Calculated properties

dinickel silicide (space group Pnma), Ar interstitial defect, most stable site, Ar takes a site of Si and pushes that atom out, Ar next to 9 Ni and 1 Si, host Si/Ni displaced off the lattice sites / r²SCAN / Ar Bader charge -0.18 e / V_Bader(Ar) 13.7 Å3
amorphous Zr2Al2O7, one Ar atom, at one cell's lowest site, centred 1.58 Å from the nearest atom of the undisturbed glass, closest contact Ar to O 2.54 Å, at rest / r2SCAN+rVV10 (remark: a learned potential made the glass; bonds of the glass change) / q_Bader(Ar) -0.03 e / max. glass-atom displacement 1.34 Å / strain energy E_strain of the host glass 1.34 eV / residual strain energy after gas removal 0.91 eV